CaPtCd [Pnma]
functional: r2SCAN meta-GGA
plasma frequency: 4.44 eV
rms Fermi velocity: 6.84 ×10⁵ m/s
resistivity times mean free path: 17.9 ×10⁻¹⁶ Ω m²
lowest plasma frequency: 4.24 eV
highest plasma frequency: 4.56 eV
resistivity times mean free path along best axis: 17.1 ×10⁻¹⁶ Ω m²

SrY4In5 [P4/mmm]
functional: r2SCAN meta-GGA
plasma frequency: 3.53 eV
rms Fermi velocity: 4.79 ×10⁵ m/s
resistivity times mean free path: 22.5 ×10⁻¹⁶ Ω m²
lowest plasma frequency: 2.62 eV
highest plasma frequency: 3.91 eV
resistivity times mean free path along best axis: 18.1 ×10⁻¹⁶ Ω m²

Y8CO4N3 [R-3m]
functional: r2SCAN meta-GGA
plasma frequency: 5.29 eV
rms Fermi velocity: 8.65 ×10⁵ m/s
resistivity times mean free path: 15.3 ×10⁻¹⁶ Ω m²
lowest plasma frequency: 5.12 eV
highest plasma frequency: 5.37 eV
resistivity times mean free path along best axis: 15.0 ×10⁻¹⁶ Ω m²

Cu5Au6Ga [Immm]
functional: r2SCAN meta-GGA
plasma frequency: 7.81 eV
rms Fermi velocity: 10.9 ×10⁵ m/s
resistivity times mean free path: 8.99 ×10⁻¹⁶ Ω m²
lowest plasma frequency: 7.78 eV
highest plasma frequency: 7.85 eV
resistivity times mean free path along best axis: 8.82 ×10⁻¹⁶ Ω m²